Computed values

Formula & Symmetry & Case & Theory & Distance from Zn to C (the nearest C) [Å] & Stretching force constant between Zn and C (the nearest C) [eV/Å²] & Distance from Zn to C (the 2nd nearest C) [Å] & Stretching force constant between Zn and C (the 2nd nearest C) [eV/Å²] & Distance from Zn to Si (the nearest Si) [Å] & Stretching force constant between Zn and Si (the nearest Si) [eV/Å²] \\
\hline
4H-SiC & P63mc & interstitial Zn, 4H polytype, neutral & r2SCAN & 1.86 & 16.6 & 2.07 & 5.7 & 2.10 & 16.3 \\